DFT results

With r²SCAN+SOC, we obtain for tetragonal CdCs$_2$H$_5$Rb (#140) a valence spin splitting of 0.00 meV, a valence spin splitting coefficient α of 0.00 eV Å, a conduction spin splitting of 0.00 meV and a conduction spin splitting coefficient α of 0.00 eV Å.

With r²SCAN+SOC, we obtain for triclinic LiYMo$_2$O$_8$ (lithium yttrium molybdate) (#2) a valence spin splitting of 0.00 meV, a valence spin splitting coefficient α of 0.00 eV Å, a conduction spin splitting of 0.00 meV and a conduction spin splitting coefficient α of 0.00 eV Å.

Calculations on orthorhombic SiO$_2$ (silica) (#63) with r²SCAN+SOC yield a valence spin splitting of 0.00 meV, a valence spin splitting coefficient α of 0.00 eV Å, a conduction spin splitting of 0.00 meV and a conduction spin splitting coefficient α of 0.00 eV Å.

With r²SCAN+SOC, we obtain for monoclinic Cl$_7$In$_2$Mg$_2$Tl (#12) a valence spin splitting of 0.00 meV, a valence spin splitting coefficient α of 0.00 eV Å, a conduction spin splitting of 0.00 meV and a conduction spin splitting coefficient α of 0.00 eV Å.